{"compound": "Mo1 Nb1 Ti1", "space_group": "P3m1, trigonal", "system": "Mo-site Ta (Ta_Mo), 1 out of 9", "method": "HSE06", "remark": "doubtful: it includes the strain energy of another functional's geometry", "ΔE_sub [eV]": 0.28}
{"compound": "ordered Cd₀.₈Hg₀.₂Se₀.₂Te₀.₈", "space_group": "Cm, monoclinic", "method": "TM", "remark": "doubtful: it includes the strain energy of another functional's geometry", "E_f [eV/atom]": -0.30}
{"compound": "Co1 Ni2 Pt1", "space_group": "P4/mmm, tetragonal", "system": "neutral antisite Ni on the Pt sublattice (Ni_Pt), 32-atom supercell, referenced to the pure elements", "method": "r2SCAN", "formation energy E_f [eV]": 0.62}
{"compound": "ordered Sn₀.₁₂₅Si₀.₈₇₅C", "space_group": "C2, monoclinic", "system": "neutral C vacancy (V_C) (site 4 of 4), supercell size: 48 atoms", "method": "HSE06", "average nearest-neighbor outward relaxation at the defect site [Å]": -0.068, "max. displacement of host atoms [Å]": 0.331}